DFT results

Compound  Symmetry  Theory  Remark  B/G  Compressional wave velocity [km s⁻¹]  Transverse sound velocity [km s⁻¹]  Average speed of sound [km s⁻¹]  Debye temperature [K]  Amorphous limit of the lattice thermal conductivity [W/m·K]
TiTaVIr  F-43m  r²SCAN  metallic, and in good metals electrons carry most of the heat  2.24  5.17  2.74  3.06  367  0.96